Computed values

crystal  space group  system  method  CBM effective mass [m_e]
SnSi3O8  C2/m  +1% biaxial strain in the (100) plane, other dimensions held  WC  0.36
trigonal Se  -  +3% biaxial strain parallel to (0001)  r²SCAN+D3(BJ)  0.28
thallium cesium scandium fluoride (Tl₂CsScF₆)  I4/m  at a pressure of 2 GPa  DFT (r2SCAN)  0.52
ordered Zn₀.₇₅Hg₀.₂₅Se  Pm  -  DFT (PBEsol)  0.05
In₂B₃N₃P₂  Cm  at a pressure of 5 GPa  GLLB-SC  0.55
silver bismuth chloride (AgBiCl₄)  -  sheet, +1% uniaxial strain along the shortest lattice vector  DFT-LDA  0.52
ScAlN2  P3m1  -  DFT-LDA  1.06
OsPSb  Pmn21  -  BLYP  0.65
HfGeTe₄  Cmc2₁  -  DFT (r2SCAN)  0.36
Sc4HfGeSi2O14  Cm  on the lattice of In4HfGeSi2O14  rSCAN  2.23
cadmium nickel oxide (CdNiO₂)  R3̄m  -  LDA (VWN)+U  0.18
ordered Hf₀.₅Zr₀.₅Se₂  P2₁/m  -3% axial strain in the [100] direction  optB88-vdW  0.39